Simulation summary

With DFT-r2SCAN, we obtain for Sc5C2Br9 (P-1) a shear modulus of 12 GPa and a Young's modulus of 31 GPa.